| crystal | space group | theory | mean atomic volume [Å^3/atom] |
|---|---|---|---|
| In2AlGa3As4Sb2 | Cm | LDA | 26.0 |